DFT results

Q: What does B2GP-PLYP-D3(BJ)//ωB97X-D3(BJ) give for the gas-phase ion-pair formation e⁻ + Ta(NtBu)(NEt2)3 → Ta(NEt2)3⁺ + NtBu⁻ + e⁻ (remark: not checked against measurements)?
A: The thermodynamic energy threshold E_thr at 0 K is 10.84 eV.

Q: What does rev-vdW-DF2 give for Ru(CH2C(CH)CH2)(CO)3 adsorbed on Ru/Si-terminated CsCl-type RuSi(110)?
A: The q_Bader(ads) is -1.44 e, the adsorption-induced work function shift Δφ for a surface area of 1.7 nm² per adsorbate is 0.12 eV and the highest harmonic wavenumber of the adsorbate is 3109 1/cm.

Task: estimate the RPBE//rev-vdW-DF2 result for dissociation of adsorbed H2O into OH* and H* on Al-terminated Al3Ta(110).
Answer: Ea from the adsorbed reactant 0.62 eV and apparent activation energy relative to the gas-phase reactant 0.36 eV

Task: estimate the a collision-limit estimate on PBE0-D3(BJ) result for the gas-phase reaction TaHF4 → TaHF3 + F (remark: not checked against measurements).
Answer: log10(k∞,max/s⁻¹) at 200 °C -45.3, log10(k∞,max/s⁻¹) at 300 °C -34.2 and log10(k∞,max/s⁻¹) at 400 °C -26.5

Q: What does TASK on r2SCAN geometries give for InAs (F-43m) with a substitutional gallium concentration of 1.1×10²¹ cm⁻³ (6.25% of the indium sublattice) (neutral dopants in a periodic supercell, lattice constants fixed at the undoped r2SCAN+rVV10 values, without SOC) (remark: not checked against measurements)?
A: The root-mean-square matrix element for electron scattering by dopants, multiplied by the cell volume, at wavevector transfer 1.03 Å⁻¹ and 1.19 eV from the band edge is 25 eV Å³.

Q: What does transition-state theory on r2SCAN+rVV10 give for the reaction Si-H + CH3OH → Si-OCH3 + H2 of one molecule with one Si-H bond in hydrogenated amorphous silicon carbonitride (SiCN:H) with 39% H (modelled as Si36N22C28H54) (at one 1.5 Å bond picked for a low transition state, with the attacked Si bonded to 2 H, 1 N and 1 C, and the leaving H to 1 Si) (remark: not checked against measurements; the glass is a bond-switching model; no tunnelling or back reaction)?
A: The pre-exponential factor including the ZPE term at 25 °C (log10 of the value in s⁻¹) is 12.7, the base-10 logarithm of the unimolecular rate constant in s⁻¹ for reaction of the pre-reactive complex at 400 °C is 0.5, the decadic logarithm of the rate in s⁻¹, normalised per bond, with the dissolved molecules in equilibrium with 1 bar of gas at 400 °C is -2.0, the pre-exponential factor including the ZPE term at 400 °C (log10 of the value in s⁻¹) is 11.5, the base-10 logarithm of the unimolecular rate constant in s⁻¹ for reaction of the pre-reactive complex at 900 °C is 4.9 and the decadic logarithm of the rate in s⁻¹, normalised per bond, with the dissolved molecules in equilibrium with 1 bar of gas at 900 °C is 0.9.

Q: What does PBEsol ΔSCF on r2SCAN+rVV10 geometries give for a surface Hf atom (bonded to 6 O, and to O of the adsorbate; 1.6 Å below the adsorbate-free surface's top heavy atom) beside the adsorbed product of the step O-Hf(MeCp)2(OMe)* + H2O → O-Hf(MeCp)2(OH)* + MeOH (earlier: Hf(MeCp)2Me(OMe) binds at O-H and loses Me as CH4) on surface-hydroxylated m-HfO2(-111) (2.3 OH_t and 2.3 OH_br per nm²) (adsorbate coverage of 0.76 per nm²) (remark: its lab check passed, but had no case like this; its calibration, in a metal, may not carry over; the product may have lower forms; less sure for a transition metal in a compound)?
A: The Hf 4f7/2 binding energy (referenced to the vacuum level of the adsorbate-free surface, calibrated to one measured line) is 21.10 eV.

Q: What does PBEsol on HSE06 geometries give for the (Cu_i + Al_Si) complex in α-quartz silica (charge -1, spin 1/2, about C2 symmetry, nucleus: Si with 4 O at 1.65 to 1.72 Å and 1 Cu at 2.30 Å, 2.3 Å from the atom with the most spin) (remark: this charge is never the stable one)?
A: The Voronoi atomic spin population ρ is 0.185 electrons.